a-Al2O3 with F coverage of 7.2 nm⁻², C atom (in CF; bonded to F, and to O and Al of the surface) of reacted CF2 (split into CF (on Al and O) and F (on Al)), coverage 0.90 × 10¹⁴ cm⁻² by r2SCAN+rVV10 (remark: one small patch, and a learned potential made the glass; the surface is metastable, as it has a lower form; other products may be lower) -> bond length C-F 1.32 Å, bond length C-O (to the surface) 1.23 Å, bond length C-Al (to the surface) 2.05 Å, height above the adsorbate-free surface's top heavy atom -1.2 Å